[optB88-vdW] rock salt zirconium mononitride: bulk modulus = 243 GPa; vs lab value: bulk modulus 248 GPa
[DFT-r2SCAN] L12 AlCo3: net magnetic moment μ = 1.12 μB/atom
[DFT (LDA)] rock salt lead(II) telluride (space group Fm-3m), +2.4% (111) biaxial strain, out-of-plane dimension fixed (remark: doubtful): mean clamped-ion dielectric constant = 30.44, long-wavelength refractive index n∞ averaged over polarisation directions = 5.518; vs lab value: unstrained PbTe (Fm-3m): electronic permittivity 32.8, refractive index 5.76 (at 8266 nm)
[DFT-PBEsol] ZrGeO4 (space group P-4m2) (remark: doubtful): hole effective mass mh* harmonically averaged over directions = 1.500 m_0